With rev-vdW-DF2, we obtain for TlSc2AsS2 (P-3m1) a density of 5.41 g/cm³ and an energy above competing phases of 6 meV/atom. Calculations on CuHgSCl (P2/m, no. 10) with r2SCAN yield a density of 6.25 g/cm³, an energy above competing phases of 3 meV/atom and a cohesive energy of 2.65 eV/atom. In the lab, CuHgSCl (orthorhombic) shows a density of 6.16 g/cm³ (295 K, from X-ray cell). With r2SCAN+rVV10, we obtain for HgSe (P4_2/m, no. 84) a density of 7.73 g/cm³, an energy above competing phases of 59 meV/atom and a cohesive energy of 1.92 eV/atom. When HgSe (F-43m) is measured, the density is 8.25 g/cm³ (300 K) and the cohesive energy is 344 kJ/mol (heats of formation). With r2SCAN, we obtain for Ni12Zn2P7 (P-6, no. 174) a density of 7.15 g/cm³, an energy above competing phases of 75 meV/atom, a cohesive energy of 4.34 eV/atom and a states at Fermi level of 0.67 per eV per atom. Calculations on NaS3 (C2/c, no. 15) with PBE yield a density of 1.68 g/cm³, an energy above competing phases of 24 meV/atom and a cohesive energy of 2.98 eV/atom. Calculations on K3W2Cl9 (R3, no. 146) with r2SCAN+U yield a density of 3.36 g/cm³. With r2SCAN, we obtain for RbCuFeF6 (P1, no. 1) a density of 3.82 g/cm³, an energy above competing phases of 8 meV/atom and a cohesive energy of 4.11 eV/atom. With r2SCAN+rVV10, we obtain for LaTaN2I2 (P2/m) a density of 7.19 g/cm³, a cohesive energy of 5.54 eV/atom and a states at Fermi level of 0.048 per eV per atom. With r2SCAN+U, we obtain for Ca2CoO4 (Pnma, no. 62) a density of 3.34 g/cm³ and an energy above competing phases of 39 meV/atom. Calculations on ZrC (P63/mmc) with r2SCAN yield a density of 6.35 g/cm³, a cohesive energy of 7.36 eV/atom and a states at Fermi level of 0.167 per eV per atom. Experiment gives ZrC (Fm-3m) a density of 6.63 g/cm³ (298 K). Experiment gives ZrC (cubic, Fm-3m) a cohesive energy of 7.92 eV per atom (atomization energy from thermochemical data at 298 K). With r2SCAN+U, we obtain for TiVO3 (R-3, no. 148) a density of 4.65 g/cm³ and an energy above competing phases of -30 meV/atom. With r2SCAN, we obtain for LaRh3Si2 (Imma) a density of 8.49 g/cm³, an energy above competing phases of -56 meV/atom, a cohesive energy of 6.05 eV/atom and a states at Fermi level of 0.16 per eV per atom.